DFT results

A C atom (in a molecule with no bond to the surface; bonded to 2 H and 2 C; one of 2 alike) of intact adsorbed (1,3-cyclohexadiene)(methylcyclopentadienyl)iridium on (101) face of alpha-cristobalite SiO<sub>2</sub> carrying 4.9 hydroxyls per square nanometre as single silanols (coverage 0.61 × 10¹⁴ cm⁻²) was studied in PBEsol ΔSCF on r²SCAN+rVV10 geometries (remark: its lab check passed, but had no case like this), where its E<sub>B</sub>(C 1s) (adsorbate-free surface E<sub>vac</sub> = 0, calibrated to one experimental line) equals 290.03 eV.